First-principles data

We ran DFT-HSE06 on the Ru_i defect in cubic aluminum antimonide and found that its distance from the Ru atom to its nearest neighbour, Al (charge +1) is 2.62 Å, its distance from the Ru atom to its nearest neighbour, Al (charge 0) is 2.61 Å and its distance from the Ru atom to its nearest neighbour, Al (charge -2) is 2.39 Å.